{"compound": "TaC", "space_group": "Fm-3m", "system": "randomly distributed substitutional O on C sites, C-site fraction 24%, overall site fraction 12.0/100", "method": "DFT (PBEsol)", "typical distance from O to the nearest O [Å]": 2.85, "typical distance from O to the nearest C [Å]": 3.02, "typical distance from O to the nearest Ta [Å]": 2.18, "typical distance from C to the nearest C [Å]": 3.11, "typical distance from C to the nearest Ta [Å]": 2.12, "typical distance from Ta to the nearest Ta [Å]": 2.97}
{"compound": "bare a-HfO2", "system": "ligand transfer O* + SF4 → O-SF3* + F*, which hands F to a top Hf atom (originally bonded to 5 O), cell area 1.19 nm²", "method": "ωB97M-V//r²SCAN+rVV10", "remark": "not checked against measurements; one patch of a glass that a learned potential made", "reaction energy (from the separated reactants to the product) [eV]": -2.79}
{"compound": "β-Si3N4 (0001) facet functionalized with NH2 at 6.0/nm² and NH at 6.0/nm²", "system": "Hf atom (in C6H18HfN3; bonded to 3 N, and to 2 N of the surface) of the adsorbed product of the step N-H* + HfCp(NMe2)3 → N-Hf(NMe2)3* + CpH, adsorption density 0.67 nm⁻²", "method": "r²SCAN ΔSCF on r²SCAN+rVV10 geometries", "remark": "its lab check passed, but had no case like this; its calibration, in a metal, may not carry over; the product may have lower forms; less sure for a transition metal in a compound", "core-level Hf 4f7/2 binding energy (from the vacuum level of the adsorbate-free surface, calibrated to one measured line) [eV]": 19.17}
{"compound": "CH3CCH2(ads) → CH2CCH2(ads) + H(ads) on the Cu(111) surface", "method": "harmonic transition-state theory on r²SCAN+rVV10//rev-vdW-DF2", "remark": "the same calculation in rev-vdW-DF2 missed its lab check on barriers", "log10 of the forward rate constant in s⁻¹ (200 °C)": 3.9, "log10 of the forward rate constant in s⁻¹ (300 °C)": 5.4, "log10 of the forward rate constant in s⁻¹ (400 °C)": 6.5, "log10 of the backward rate constant in s⁻¹ (300 °C, per site at unit coverages)": 7.9}
{"compound": "Mo(NH2)(CO)4 on Mo/N-terminated β-Mo2N(001)", "method": "rev-vdW-DF2", "remark": "this method missed its lab check", "formation energy (against Mo(s), CH4(g), H2O(g), NH3(g) and H2(g)) [eV]": 3.65}
{"compound": "reaction Pt(CH3C(O)CHC(CH2)O)* → Pt* + CH3C(O)CHC(CH2)O* on Si-terminated PtSi(011) (axes b < a < c)", "method": "RPBE//rev-vdW-DF2", "activation barrier from the adsorbed reactant [eV]": 0.32}
{"compound": "NH3 adsorbed on the bare (111) facet of Pd", "system": "molecular adsorbate, areal density 0.95 nm⁻²", "method": "rev-vdW-DF2", "shortest bond from adsorbate N to surface Pd [Å]": 2.14}
{"compound": "gas-phase dissociative ionization e⁻ + La(SMe)3 → La(SMe)2⁺ + SMe + 2 e⁻", "method": "B2GP-PLYP-D3(BJ)//ωB97X-D3(BJ)", "remark": "not checked against measurements", "thermochemical threshold energy at 0 K [eV]": 9.13}
{"compound": "coherent epitaxial Ni film on Cu(111)", "method": "r²SCAN+rVV10", "biaxial misfit strain (positive if stretched) (against its own fcc (111)) [%]": 2.7}
{"compound": "the reaction CHC* → CH* + C* on Al/Rh-terminated RhAl(110)", "method": "optB88-vdW//rev-vdW-DF2", "remark": "the same calculation in rev-vdW-DF2 missed its lab check", "activation barrier from the adsorbed reactant [eV]": 2.20}
{"compound": "diamond cubic Si", "space_group": "Fd-3m", "system": "Ga on Si's site next to interstitial C, charge 0, spin 1/2, about C2v symmetry, nucleus: Si with 4 Si at 2.35 to 2.36 Å, 8.95 Å from the atom with the most spin, mean of 4 alike", "method": "r²SCAN on HSE06 geometries", "remark": "rough, as it's sensitive to the k-mesh; the isotropic part lacks core polarization", "isotropic ²⁹Si hyperfine coupling a [MHz]": -5.03, "axial ²⁹Si hyperfine coupling b (A∥ = a + 2b) [MHz]": -0.24}
{"compound": "In-Ga-O in the amorphous phase (In:Ga at. ratio 3:1)", "system": "In atom (neighbours O at 2.09, 2.13, 2.19, 2.28, 2.36 and 2.38 Å; nearest metal In at 3.10 Å; 4.92 Å from the defect) at an O vacancy (charge +1; the missing O was bonded to 1 In and 2 Ga; nearest metals Ga at 1.7 Å, In at 2.1 Å, Ga at 2.1 Å, Ga at 3.2 Å and In at 3.2 Å)", "method": "HSE06 on r²SCAN geometries", "remark": "not checked against measurements; a learned potential made the glass; this method's Ga and In couplings were 30 to 70% too small in two measured radicals; the isotropic part lacks core polarization; this form is never the stable one in HSE06", "isotropic ¹¹⁵In hyperfine coupling [MHz]": 84.0, "principal ¹¹⁵In hyperfine value (smallest in size) [MHz]": 82.0, "principal ¹¹⁵In hyperfine value (middle in size) [MHz]": 82.0, "principal ¹¹⁵In hyperfine value (largest in size) [MHz]": 89.0}
{"compound": "bare AlN(10-10)", "system": "C atom (bonded to 3 H and Si; one of 3 alike) of intact adsorbed SiMe3(NMe2), coverage 1.08 per nm²", "method": "HSE06 ΔSCF on r²SCAN+rVV10 geometries", "remark": "its lab check passed, but had no case like this; at best metastable, as a reacted form is lower", "core-level C 1s binding energy (from the vacuum level of the adsorbate-free surface, calibrated to one measured line) [eV]": 289.19}
{"compound": "substitutional Mo at a site 3.0 Å below the Ru(10-10) surface", "method": "r²SCAN+rVV10 on rescaled rev-vdW-DF2 geometries", "remark": "the same calculation in rev-vdW-DF2 missed its lab check on pure metals", "substitution energy (Mo taken from solid Mo, Ru returned to solid Ru) [eV]": -0.46, "segregation energy (from the like site 4.6 Å deep, negative if this site is favored) [eV]": -0.21}
{"compound": "InGaZnO4 in the amorphous state", "system": "O atom (bonded to 1 In, 1 Ga and 1 Zn; 3.21 Å from the defect) at an O vacancy holding one H (charge -1; as H on metal; the missing O was bonded to 3 In and 1 Ga; nearest metals Ga at 1.5 Å, Zn at 1.9 Å, Ga at 2.2 Å, Zn at 3.2 Å and Ga at 3.3 Å)", "method": "r2SCAN meta-GGA", "remark": "not checked against measurements; a learned potential made the glass; metals trap two of the electrons, and in HSE06 such forms are almost never as stable as charge +1; without the cell's charged background, about 0.2 eV higher per unit of positive charge; with the core hole its sign may differ", "initial-state O 1s binding-energy shift (relative to its element's mean in the defect-free film) [eV]": -0.07, "initial-state O 1s binding-energy shift (relative to the same atom without the defect) [eV]": -0.11}
{"compound": "atomic H adsorbed on α-cristobalite SiO2(101) with 4.9 Si-H per nm²", "system": "coverage 0.61 per nm², reacted: H2 (with H from the surface, unbound)", "method": "HSE06-D3//r²SCAN+rVV10", "remark": "not checked against measurements; other products may be lower", "reactive adsorption energy from the gas (negative if exothermic) [eV]": -0.32}
{"compound": "O adlayer on the Ir(211) surface", "system": "A = 1.09 nm²", "method": "rev-vdW-DF2", "remark": "the surface itself rearranges; a forced packing, past saturation", "mean formation energy per adsorbate (20.1 per nm², against O2(g)) [eV]": -1.07}
{"compound": "CuAl2", "space_group": "I4/mcm", "system": "B trapped at a vacancy of Cu", "method": "RPBE on rescaled r²SCAN geometries", "remark": "not checked against measurements", "log10 of the vacancies per host atom needed to trap half of the B (100 °C)": -6.9, "log10 of the vacancies per host atom needed to trap half of the B (400 °C)": -4.1, "log10 of the vacancies per host atom needed to trap half of the B (800 °C)": -2.9}
{"compound": "the reactant complex of the gas-phase reaction HfCpCl3 + Si(OSiH3)3 → HfCpCl2 + SiCl(OSiH3)3", "system": "doublet; second reactant: a molecular model of an E′ centre, which is a threefold Si with an unpaired electron; surface modeled: silica", "method": "ωB97M-V//ωB97X-D3(BJ)", "remark": "not checked against measurements; strong spin-orbit coupling is left out", "enthalpy at 298 K relative to the separated reactants [kJ/mol]": -55.9}
{"compound": "Nb2O5 in the amorphous state", "method": "HSE06 on r²SCAN+rVV10 cells", "remark": "a learned potential made the glass", "computed gap with tail states [eV]": 4.12}
{"compound": "polar orthorhombic (Pca21) Hf0.5Zr0.5O2 with Ba on 3.12% of the cation sites and compensating vacancies on 1.56% of the O sites", "system": "(001) film at -1% biaxial strain, one quasi-random Zr16Hf15BaO63 cell", "method": "r²SCAN+rVV10", "mean Bader charge of Ba [e]": 1.53, "mean Bader charge of Hf [e]": 2.72, "mean Bader charge of Zr [e]": 2.68, "mean Bader charge of O [e]": -1.35}
{"compound": "hydroxyl-terminated α-Al2O3(0001) (15.3 μ-OH/nm²)", "system": "band of the antisymmetric Si-C stretch of CH3 bonded to Si (mixed with the rock of CH3 bonded to Si; 2 modes per cell) at the reacting site after the step O-H* + SiMe3Cl → O-SiMe3* + HCl, simulation cell of 1.4 nm²", "method": "DFT (PBEsol)", "remark": "not checked against measurements; the product may have lower forms; rough, from few k-points", "infrared intensity (per cell, summed over both in-plane directions) [km/mol]": 7.4}
{"compound": "3C-SiC", "space_group": "F-43m", "system": "Be(C) center, q = +4, Be relaxed into a vacancy–Be_i-like complex, phonon–electron scattering omitted, n_def = 1 × 10^20 cm^-3", "method": "HSE06 (partly with r²SCAN force constants) + T-matrix and Boltzmann transport", "remark": "the same calculation in r2SCAN missed its lab check on dopants that give free carriers; the defect's scattering is probably a little low; may not be converged in the phonon mesh; from a small supercell, whose images affect the defect strongly", "reduction of the lattice thermal conductivity at 300 K [%]": 57, "added thermal resistivity at 300 K [m K/kW]": 2.5}
{"compound": "CH3N(C)CH(ads) → CH3NC(ads) + CH(ads) on Co(0001)", "method": "RPBE//rev-vdW-DF2", "activation barrier from the adsorbed reactant [eV]": 0.42}
{"compound": "amorphous Ga-Zn oxide (Ga:Zn = 1:5)", "system": "O atom (bonded to 4 Zn; 2.65 Å from the defect) at interstitial H (charge +1; as a hydroxyl; nearest metals Zn at 2.4 Å, Zn at 2.6 Å, Zn at 2.6 Å, Zn at 3.0 Å and Ga at 3.0 Å)", "method": "r2SCAN meta-GGA", "remark": "such values missed their lab check; a learned potential made the glass", "quadrupole coupling C_Q of ¹⁷O [MHz]": 3.12, "field-gradient asymmetry η": 0.31}
{"compound": "(101) surface of tetragonal (P42/nmc) Hf0.5Zr0.5O2", "system": "indexed on the primitive cell, with water at a chemical potential of -1.0 eV from a free molecule's energy at 0 K, lowest termination found", "method": "r²SCAN+rVV10", "remark": "not checked against measurements", "water coverage [H2O per nm²]": 6.7}
{"compound": "gaseous MoF6", "system": "name: molybdenum hexafluoride", "method": "ωB97M-V//ωB97X-D3(BJ)", "change in the cation's energy on relaxing from the neutral's geometry [eV]": -1.93, "change in the anion's energy on relaxing from the neutral's geometry [eV]": -0.51}
{"compound": "Ir cluster with 3 atoms on Pt(111)", "system": "unreacted adsorbed state", "method": "DFT (PBEsol)", "remark": "the same calculation in r2SCAN+rVV10 missed its lab check", "energy of the heaped or upright form less the flat-lying form [eV]": 1.12}
{"compound": "wurtzite GaN containing 4.17 at.% lutetium relative to total cations", "system": "relaxed lattice parameters and positions (zero stress), one Ga46Lu2N48 SQS, no configurational averaging", "method": "r2SCAN meta-GGA", "remark": "the same calculation in HSE06 missed its lab check", "computed band gap (counting any defect levels) [eV]": 2.40}
{"compound": "H-capped Si0.5Ge0.5(100)-(2×1) (one H per dimer atom) after uptake of 0.8 HF per nm²", "system": "removal of one surface atom as GeH2(g), cell area 1.23 nm²", "method": "RPBE//r²SCAN+rVV10", "remark": "not checked against measurements; a rebuilt layer, which a real surface needn't reach; an upper bound; one random arrangement of the alloy", "removal energy (at the easiest site found, with any ligands taken from the surface) [eV]": 2.87}
{"compound": "Ca-substituted polar orthorhombic HfO2 with Ca on 3.12% of cation sites and 1.56% of the O sites vacant to compensate it", "system": "(111) film under -2% biaxial strain, one quasirandom Hf31CaO63 supercell, lowest of the unconstrained polarization-reversal paths found, 32 f.u. reversed", "method": "HSE06 on r²SCAN+rVV10 geometries", "remark": "not checked against measurements", "switching barrier [meV per formula unit]": 27.3}
{"compound": "Al3Ti", "space_group": "I4/mmm", "system": "Ni on Al's site, the 2b Al site, D022 structure", "method": "r2SCAN meta-GGA", "remark": "not checked against measurements; it's magnetic in only some functionals", "formation energy relative to that of Ni's most stable site (extreme Al-rich limit, where a native defect costs no energy) [eV]": 2.18, "formation energy relative to that of Ni's most stable site (extreme Ti-rich limit, where a native defect costs no energy) [eV]": 0.61, "formation energy relative to that of Ni's most stable site (chemical potentials midway between their two extremes) [eV]": 0.85}